Within HSE06, orthorhombic NbAsS in #71 (using the NbPS cell parameters) is found to have a density of states within about 0.2 eV of the Fermi level of 0.538 states/eV per atom. trigonal Rh3Zn2Sb in #164 was studied in LDA, where its density of states within about 0.2 eV of the Fermi level equals 0.582 states/eV per atom. tetragonal PdNi2Ga in #123 was studied in BLYP, where its density of states within about 0.2 eV of the Fermi level equals 0.933 states/eV per atom, its mean Fermi velocity equals 2.391 10⁵ m/s, its spin polarisation near the Fermi level equals -56.12 % and its largest spin moment on one atom equals 0.361 μB. Within r2SCAN+rVV10, SnReS4 in Cm is found to have a density of states within about 0.2 eV of the Fermi level of 0.158 states/eV per atom. trigonal YAu2AgGa2 in #164 was studied in PBEsol, where its density of states within about 0.2 eV of the Fermi level equals 0.442 states/eV per atom, its shear modulus (Hill average) equals 34.37 GPa, its Young's modulus (Hill average) equals 93.05 GPa, its elastic constant C11 equals 187.0 GPa, its elastic constant C12 equals 101.0 GPa and its elastic constant C13 equals 80.36 GPa. TiNb2Al in P42/mmc was studied in HSEsol, where its density of states within about 0.2 eV of the Fermi level equals 0.869 states/eV per atom. In3NAs2 in P3m1 (+1% biaxial strain in the (10-10) plane) was studied in MS0, where its density of states within about 0.2 eV of the Fermi level equals 0.115 states/eV per atom, its energy relative to the unstrained cell equals 0.991 meV/atom and its mean in-plane stress, positive in tension equals 0.951 GPa. Within WC, trigonal In2AlNAs2 in #156 is found to have a density of states within about 0.2 eV of the Fermi level of 0.104 states/eV per atom. Within HSE06, Zr2Si in I4/mcm (+1.6% biaxial strain in the (001) plane) is found to have a density of states within about 0.2 eV of the Fermi level of 0.381 states/eV per atom, an energy relative to the unstrained cell of 7.809 meV/atom and a mean in-plane stress, positive in tension of 4.026 GPa. trigonal SrLa in #164 (using the CaLa cell parameters) was studied in WC, where its density of states within about 0.2 eV of the Fermi level equals 1.345 states/eV per atom. tetragonal Fe2Co3Pd in #99 (using the Fe2Co3Ni cell parameters) was studied in BLYP, where its density of states within about 0.2 eV of the Fermi level equals 1.040 states/eV per atom, its spin polarisation near the Fermi level equals -54.88 % and its largest spin moment on one atom equals 2.460 μB. orthorhombic Pt2Ni2CuRu3 in #69 ((001) in-plane biaxial strain of +2%) was studied in HSE06, where its density of states within about 0.2 eV of the Fermi level equals 0.873 states/eV per atom, its energy relative to the unstrained cell equals 10.00 meV/atom and its mean in-plane stress, positive in tension equals 5.712 GPa. hexagonal Hf4AlC2Te in #187 was studied in LAK, where its density of states within about 0.2 eV of the Fermi level equals 0.193 states/eV per atom. orthorhombic Hf4CN3 in #47 was studied in HISS, where its density of states within about 0.2 eV of the Fermi level equals 0.227 states/eV per atom. Within HSE12s, orthorhombic ordered Sn0.5Ge2.5C in #35 (under 4 GPa) is found to have a density of states within about 0.2 eV of the Fermi level of 0.069 states/eV per atom. tetragonal VTa2NbC4 in #123 (using the TiTa2NbC4 cell parameters) was studied in mBEEF, where its density of states within about 0.2 eV of the Fermi level equals 0.437 states/eV per atom.